Calculated properties

Within PBE+D3(BJ), Ge3SiO8 (space group P2/m) (+0.8% biaxial strain parallel to (010)) is found to have a hole effective mass m_h* harmonically averaged over directions of 1.313 m_0.